Calculated properties

Fm-3m SrSe(100) on P4/nmm LaOF(001) by r2SCAN+rVV10 with HSE06 band edges -> valence offset (film less substrate) 2.01 eV, conduction offset (film less substrate) -1.45 eV
TeO₂(110) (P4₁2₁2)/Ca₄P₂O(101) (I4/mmm) by r2SCAN+rVV10 with HSE06 band edges -> valence offset (film less substrate) -1.94 eV, conduction offset (film less substrate) 0.145 eV
CaO(100) (Fm3̄m)/Bi₂TeO₆(010) (Cmce) by r2SCAN+rVV10 with HSE06 band edges -> valence offset (film less substrate) -0.0519 eV, conduction offset (film less substrate) 2.29 eV
PbTiO₃(100) (P4mm)/InGaP₂(100) (P4̄m2) [zincblende (110)] by r2SCAN+rVV10 with HSE06 band edges -> valence offset (film less substrate) -1.14 eV, conduction offset (film less substrate) -0.0634 eV
I4/mcm SrS2(001) on C2/m Ga2O3(100) by r2SCAN+rVV10 with HSE06 band edges -> valence offset (film less substrate) 1.01 eV, conduction offset (film less substrate) -0.778 eV
K₂Te(110) (Fm3̄m)/Cu₂O(110) (Pn3̄m), coincidence cell 2 by r2SCAN+rVV10 with HSE06 band edges -> valence offset (film less substrate) -0.855 eV, conduction offset (film less substrate) -0.0261 eV
R-3m NaHF2(01-12) on Pca21 HfO2(100) by r2SCAN+rVV10 with HSE06 band edges -> valence offset (film less substrate) -3.55 eV, conduction offset (film less substrate) -0.180 eV
SrAu₂O₄(110) (I4₁/a)/BaAl₂O₄(101̄0) (P6₃22) by r2SCAN+rVV10 with HSE06 band edges -> valence offset (film less substrate) 0.482 eV, conduction offset (film less substrate) -2.02 eV
Sr₃V₂O₈(011̄2) (R3̄m)/Y₃GaO₆(110) (Cmc2₁) by r2SCAN+rVV10 with HSE06 band edges -> valence offset (film less substrate) -0.589 eV, conduction offset (film less substrate) -0.791 eV
Na₂O(111) (Fm3̄m)/HfSiO₄(100) (I4₁/amd) by r2SCAN+rVV10 with HSE06 band edges -> valence offset (film less substrate) 2.44 eV, conduction offset (film less substrate) -1.26 eV
TiPtGe(110) (F4̄3m)/WSe₂(0001) (P6₃/mmc) by r2SCAN+rVV10 with HSE06 band edges -> valence offset (film less substrate) 0.509 eV, conduction offset (film less substrate) 0.598 eV
SnSe(100) (Pnma)/Zr₃GeO₈(101) (I4̄2m) by r2SCAN+rVV10 with HSE06 band edges -> valence offset (film less substrate) 3.11 eV, conduction offset (film less substrate) -1.62 eV